Calculated properties

| Crystal | Functional | Remark | Binding energy of the free neutral atom to the sheet (positive if bound) [eV] |
|---|---|---|---|
| Au adatom on freestanding monolayer 2H-MoS$_{2}$ under 4% biaxial tensile strain | rev-vdW-DF2 | not checked against measurements | 0.94 |
| lone H adatom on free-standing Cairo-pentagonal monolayer PdSe$_{2}$ | rev-vdW-DF2 | not checked against measurements | 1.43 |